Calculated properties

rev-vdW-DF2//r²SCAN+rVV10 predicts that the reaction Ga-O-H* + AlMe3 → Ga-O-AlMe2* + CH4 (next cycle's ligand exchange; following O-H* + GaMe3 → O-GaMe2* + CH4 and then O-GaMe2* + H2O → O-GaMe(OH)* + CH4 and then O-GaMe(OH)* + H2O → O-Ga(OH)2* + CH4; the grafted Ga is bonded to one O and one OH of the surface) on OH-terminated α-cristobalite SiO<sub>2</sub>(101) with 4.9 OH nm⁻² as single silanols (slab area 1.63 nm² per cell) (remark: not checked against measurements; the starting surface has a lower form) has an E(pre-reaction complex) − E(surface) − E(gas-phase reactant) of -1.29 eV, a ΔE from infinitely separated reactants to infinitely separated products of -1.94 eV, an overall reaction energy at the most favourable site found (isolated reactants → isolated products) of -2.12 eV, a ΔE (separated reactants → adsorbed products, before desorption) of -2.02 eV and an energy of desorption of the volatile reaction product of 0.08 eV. RPBE//r²SCAN+rVV10 predicts that the reaction Ge2H6(g) → Ge2H5* + H* (dissociative adsorption; Ge2H5 goes to the Ge adatom and H to the Ge rest atom) at an adatom and the nearest rest atom (bare Ge and bare Ge) on clean Ge(111)-2×2 with adatoms (1.66 nm² cell) (remark: not checked against measurements) has an adsorption energy before reaction, E(adsorbed) − E(separated) of 0.19 eV and a reaction energy with the separated reactants as the zero of energy, to the product of -0.45 eV.